Calculated properties

* cubic gallium monophosphide, substitutional yttrium impurity at the gallium site, electrically neutral: r2SCAN meta-GGA Y displacement from the ideal lattice site 0.00 Å
* aqueous-phase Si–F bond cleavage by H2O in a Si(SiH3)3–F cluster representing silicon after halogen etching, in neat water with 3 additional explicit waters, associative route: ωB97M-V/C-PCM//B3LYP-D4 (remark: this method missed its lab check) overall free-energy barrier ΔG‡ (25 °C, largest climb from the reactants or any earlier minimum) 89.4 kJ/mol, log10 of the pseudo-first-order Eyring rate constant per bond in s⁻¹ at 25 °C in pure water -2.9
* amorphous In-Ga mixed oxide with a molar In-to-Ga ratio of 1:1, O atom (of a hydroxyl; neighbours In at 2.26 Å (which has 6 O), In at 2.28 Å (5 O), In at 2.33 Å (6 O); H at 0.980 Å; 0.98 Å from the defect) at interstitial H (charge +1; as a hydroxyl; nearest metals In at 2.7 Å, In at 2.7 Å, Ga at 2.8 Å, In at 2.8 Å and In at 2.9 Å): HSE06 on r2SCAN geometries (remark: such values missed their lab check; a learned potential made the glass; includes a lasting rearrangement of the glass) ¹⁷O C_Q -5.31 MHz, EFG asymmetry parameter η 0.30
* gas-phase reaction VO(NEtMe)3 → VO(NEtMe)2 + NEtMe: ωB97M-V//PBE0-D3(BJ) (remark: not checked against measurements; unsure, as CCSD(T) disagrees) bond dissociation enthalpy at 298 K 263.9 kJ/mol, Gibbs free energy of reaction at 298 K and 1 bar 199 kJ/mol, Gibbs free energy of reaction at 500 K and 1 bar 154 kJ/mol, Gibbs free energy of reaction at 700 K and 1 bar 109 kJ/mol
* bcc molybdenum (110) junction containing 21.4 oxygen atoms per square nanometre at the interface, sequence from the lowest layer up, close-packed atomic rows parallel to each other: LAK + Landauer transport (remark: the same calculation in r2SCAN missed its lab check on sharp joins of pure metals; an idealized interface; a lower structure may exist) specific resistance (resistance × area) 3.59 fΩ m², mean reflection coefficient for electrons 80.0 %, Landauer G/A 0.2229 ×10¹⁵ S/m²
* stack of α-In2Se3 (fourfold side up), α-In2Se3 (fourfold side down) and α-In2Se3 (fourfold side down) (bottom to top) in AcBbA CbBaC AbBcA stacking, registry given bottom first, anions in caps: DFT-LDA (remark: not checked against measurements; rough, as the gap is nearly or fully closed) change in electrostatic potential from the bottom vacuum to the top vacuum -735.7 mV, 2D sheet polarization normal to the plane (positive toward the top) -6.514 pC/m
* amorphous In-Ga-Zn-O (In:Ga:Zn = 1:3:6), O atom (neighbours Ga at 1.84 Å (which has 4 O), Zn at 2.00 Å (4 O), Zn at 2.03 Å (4 O), Zn at 2.04 Å (5 O)), defect-free, melt-quenched sample 1, broadened by 1 eV, energy scale aligned to the experimental peak of ZnO: r2SCAN with half a core hole (remark: such values missed their lab check; a learned potential made the glass) O K-edge XANES onset energy at σ = 0.25 Mb 532.61 eV, centre of gravity of the oxygen K-edge X-ray absorption spectrum over 528–548 eV 539.11 eV, energy position of peak 1 of 2 in the O K-edge X-ray absorption near-edge structure 537.2 eV, O K-edge XAS peak position (peak 2 of 2) 538.9 eV
* a single Mo adatom on Co(0001) with Cu in a quarter of its top layer: r2SCAN+rVV10 (remark: this method missed its lab check on metal adatoms; functionals disagree on its spin; the added element's arrangement is assumed) Ead, free-atom reference (negative for exothermic adsorption) -3.277 eV
* H⁻ formation from gas-phase TiH by electron attachment with loss of atomic Ti: r2SCAN-D4//ωB97X-D3(BJ) (remark: not checked against measurements; a ground state's spin is unsure) minimum energy thermochemically required for the reaction at 0 K 2.31 eV
* anatase cell of 16 TiO2 units with 1 Al and 1 V occupying Ti positions, energetically preferred among sampled configurations, mechanically free, P1 structure, axes a ≤ b of the anatase parent cell: DFT-LDA (remark: the same calculation in PBEsol on the r2SCAN+rVV10 structure missed its lab check) ε∞ along a 6.83, bb component of the electronic dielectric tensor 6.74, optical-frequency dielectric constant for E ∥ c 6.29
* dissociation of adsorbed RuH2(PF3)4 to adsorbed RuH2(PF3)3 and PF3 on the Ru(0001) surface with CO preadsorbed at a coverage of 5.7 nm⁻², 1.59 nm² of surface per periodic cell: RPBE//rev-vdW-DF2 (remark: this method puts whole depositions too far uphill; it may split as it lands) ΔE_rxn (species adsorbed separately) -2.17 eV
* Mo-substitutional Ir in freestanding ML 2H-MoS2: r2SCAN+rVV10 + spin-orbit coupling (remark: such values missed their lab check) ε(0/−) − Ev 1.44 eV, Ec − ε(0/−) 0.29 eV, absolute (0/-1) transition level (vacuum level = 0) -4.68 eV